When zinc-blende beryllium selenide (under 3 GPa) is calculated with DFT (PBEsol), the length of lattice vector a is 5.081 Å, the mass density is 4.456 g/cc, the mean nearest-neighbor separation is 2.200 Å, the distance from beryllium to the closest atom in its first coordination shell is 2.200 Å, the distance from beryllium to the furthest atom in its first coordination sphere is 2.200 Å and the volume change is -3.451 %. As measured, BeSe (sphalerite, F-43m) at ambient pressure has a = 5.13 Å and a density of 4.315 g/cm³.